Formula	Symmetry	Functional	⟨d⟩ from the Li site to its 2 NNs [Å]
In1 Li7 O4	No. 12	DFT (PBE)	1.844